Computed values

RPBE run on lone Mn adatom on 1.5% biaxially compressed Ir(111) (remark: not checked against measurements) finished: minimum activation energy for surface diffusion by hopping = 0.160 eV